Simulation summary

Formula, Symmetry, System, Method, Remark, Luminescence band width at 300 K for capture of an electron by the defect with charge 0 [eV]
Ba2GeO4, "P21/c, #14", Fe_Ge, r2SCAN with HSE06 band edges, further charges may be stable, 0.79